Calculated properties

At the HSE06 level, the Vac_Te⁰ defect (site 2 of 3) in monoclinic GePb4Te5 [C2/m] (30-atom cell) shows a calculated widest gap in the density of states around E_F of 0.488 eV and a calculated energy of the lowest unoccupied state relative to the highest occupied state of 0.488 eV.